C₈H₁₆N₂S₄ (P2₁/c, no. 14) by r²SCAN+rVV10 -> electron mass (along [101]) 3.2 m_e, electron mass (along b) 5.4 m_e, electron mass (at 23° from a) 7.2 m_e
Ba₃Ca₃As₄P₂ (P6̄2m, no. 189) by r²SCAN+rVV10 -> electron mass (in the ab plane) 1.9 m_e, electron mass (along c) 0.15 m_e
Li2AgScI6 (R3) by r²SCAN+rVV10 -> electron mass (in the ab plane) 3.1 m_e
K₃Ag₂PdF₉ (P3̄m1, no. 164) by r²SCAN -> electron mass (in the ab plane) 0.58 m_e, electron mass (along c) 1.4 m_e
defect chalcopyrite CdAl₂Te₄ by r²SCAN+rVV10 -> electron mass (in the ab plane) 0.23 m_e, electron mass (along c) 0.58 m_e
C24H16Cu4N30 (P-1) by r²SCAN+rVV10 -> electron mass (at 8° from [10−1]) 14 m_e
NaCd₄P₃ (R3̄m, no. 166) by r²SCAN -> electron mass (in the ab plane) 0.063 m_e, electron mass (along c) 0.21 m_e
C12H10N2O4S (P-1) by r²SCAN+rVV10 -> electron mass (at 4° from a) 16 m_e, electron mass (at 4° from the normal to the ac plane) 24 m_e
ordered CrSI₀.₅Br₀.₅ (Pmm2, no. 25) by r²SCAN+rVV10 -> electron mass (along b) 0.25 m_e, electron mass (along a) 7.3 m_e, electron mass (along c) 33 m_e
C₁₂H₁₁N₃OS (P1̄, no. 2) by r²SCAN+rVV10 -> electron mass (at 8° from a) 3.7 m_e, electron mass (at 16° from c) 6.2 m_e, electron mass (at 16° from the normal to the ac plane) 12 m_e
RbCuCl₃ (Pbcn, no. 60) by r²SCAN+rVV10 -> electron mass (along b) 8.3 m_e, electron mass (along c) 14 m_e
Na₃YBi₂S₆ (C2/m, no. 12) by r²SCAN -> electron mass (along b) 0.41 m_e, electron mass (along a) 0.41 m_e, electron mass (normal to the ab plane) 26 m_e
Ba9La2S12 (C2/m) by r²SCAN+rVV10 -> electron mass (along b) 0.52 m_e, electron mass (at 3° from a) 0.53 m_e, electron mass (at 3° from the normal to the ab plane) 0.60 m_e
CrSCl (Pmmn, no. 59) by r²SCAN+rVV10 -> electron mass (along b) 0.19 m_e, electron mass (along a) 9.3 m_e, electron mass (along c) 39 m_e
SnICl (Pnma, no. 62) by r²SCAN+rVV10 -> electron mass (along b) 0.25 m_e, electron mass (along c) 0.65 m_e, electron mass (along a) 2.7 m_e
EuSi(PO₄)₂ (C2/m, no. 12) by r²SCAN -> electron mass (along b) 0.50 m_e, electron mass (at 17° from the normal to the ab plane) 0.52 m_e, electron mass (at 17° from a) 0.59 m_e
K₃Tm₂BiTe₆ (C2/m, no. 12) by r²SCAN+rVV10 -> electron mass (at 9° from the normal to the ab plane) 0.69 m_e, electron mass (at 9° from a) 1.2 m_e, electron mass (along b) 1.4 m_e
Na₂CuSnSe₄ (I4̄, no. 82) by r²SCAN+rVV10 -> electron mass (in the ab plane) 2.2 m_e, electron mass (along c) 1.6 m_e
Cs2PbHg2Te4 (C2/m) by r²SCAN+rVV10 -> electron mass (along b) 0.21 m_e, electron mass (at 2° from a) 0.34 m_e, electron mass (at 2° from the normal to the ab plane) 5.9 m_e
ScGaO3 (Pnma) by r²SCAN -> electron mass (along c) 1.7 m_e, electron mass (along a) 2.0 m_e, electron mass (along b) 2.6 m_e
CsSF₅ (P2₁/m, no. 11) by r²SCAN -> electron mass (along b) 2.1 m_e, electron mass (at 18° from the normal to the ab plane) 2.5 m_e, electron mass (at 18° from a) 16 m_e
Ba2HgO2Br2 (C2/m) by r²SCAN+rVV10 -> electron mass (at 10° from the normal to the bc plane) 0.56 m_e, electron mass (at 10° from c) 0.57 m_e, electron mass (along b) 0.59 m_e
C₁₁H₁₅ClN₄O₂ (P1̄, no. 2) by r²SCAN+rVV10 -> electron mass (along a) 2.7 m_e, electron mass (at 3° from b) 28 m_e
Cs₂AgF₃ (C2/c, no. 15) by r²SCAN -> electron mass (at 11° from the normal to the bc plane) 0.55 m_e, electron mass (along b) 0.74 m_e, electron mass (at 11° from c) 0.76 m_e
C₆H₉ClN₂O₂ (C2/c, no. 15) by r²SCAN+rVV10 -> electron mass (along b) 2.0 m_e, electron mass (along c) 2.2 m_e
PbCu₂SiS₄ (P3₂21, no. 154) by r²SCAN -> electron mass (in the ab plane) 1.5 m_e, electron mass (along c) 0.58 m_e
Na₂CoSe₂ (Ibam, no. 72) by r²SCAN -> electron mass (along c) 3.7 m_e, electron mass (along a) 4.7 m_e, electron mass (along b) 32 m_e
CuCrV₄O₁₂ (C2, no. 5) by r²SCAN+U -> electron mass (at 19° from the normal to the ab plane) 5.1 m_e, electron mass (at 19° from a) 8.2 m_e, electron mass (along b) 14 m_e
ordered NaBr₀.₂₅Cl₀.₇₅O₃ (R3, no. 146) by r²SCAN -> electron mass (in the ab plane) 15 m_e
CaAcTcN4 (P21/m) by r²SCAN -> electron mass (along b) 0.83 m_e, electron mass (along c) 1.4 m_e, electron mass (normal to the bc plane) 3.0 m_e
RbMoCl₆ (Cm, no. 8) by r²SCAN+U+rVV10 -> electron mass (at 4° from the normal to the ab plane) 2.1 m_e, electron mass (along b) 3.4 m_e, electron mass (at 4° from a) 3.5 m_e
Tl₄Ho₃PuS₈ (R3̄m, no. 166) by r²SCAN+rVV10 -> electron mass (in the ab plane) 7.6 m_e